Computed values

O vacancy near the amorphous Al2O3/amorphous SiO2 interface, at a depth of 3.2 Å in amorphous Al2O3 from interface 2, 3-fold coordinated by Al / hybrid DFT (HSE06) (remark: one site in one model; not converged with the cell's size; an unsure charge correction; a lower structure may be missing; this method missed its lab check) / defect level (+2/0) above EV of a-Al2O3: 3.67 eV / conduction band minimum of amorphous Al2O3 minus the (+2/0) charge transition level: 1.77 eV / defect level (+2/0) above EV of a-SiO2: 4.15 eV / conduction band minimum of amorphous SiO2 minus the (+2/0) charge transition level: 3.32 eV
near-interface indium vacancy in the Al2O3/As-terminated In0.5Ga0.5As(001) stack, interface 2 (lower, As-terminated In0.5Ga0.5As (001) vs Al2O3), 8.4 Å into In0.5Ga0.5As, site with 4 As bonds / hybrid DFT (HSE06) (remark: one site in one model; the defect moves or rebonds away from this site; not converged with the cell's size; this method missed its lab check) / defect level (+1/-2) above EV of a-Al2O3: 4.01 eV / conduction band minimum of amorphous Al2O3 minus the (+1/-2) charge transition level: 1.43 eV
near-interfacial In_i defect in an a-Al2O3/a-InGa3Zn2O8 stack, 4.9 Å from interface 2 in a-Al2O3, bonded to 5 O for q = +3 and to 2 O for q = +1 / hybrid DFT (HSE06) (remark: one site in one model; one charge is only metastable; includes a wider rearrangement of the stack; the defect moves or rebonds away from this site; this method missed its lab check) / defect level (+3/+1) above EV of a-Al2O3: 2.77 eV / conduction band minimum of amorphous Al2O3 minus the (+3/+1) charge transition level: 2.67 eV / defect level (+2/+1) above EV of a-InGa3Zn2O8: 2.93 eV / conduction band minimum of amorphous InGa3Zn2O8 minus the (+2/+1) charge transition level: -0.07 eV / defect level (+2/+1) above EV of a-Al2O3: 2.64 eV / conduction band minimum of amorphous Al2O3 minus the (+2/+1) charge transition level: 2.79 eV